EAM (force field) predicts that FeAg$_3$ (space group Pm$\bar{3}$m, cubic) (remark: not the ground state) has a mean atomic volume of 16.0 Å³ per atom.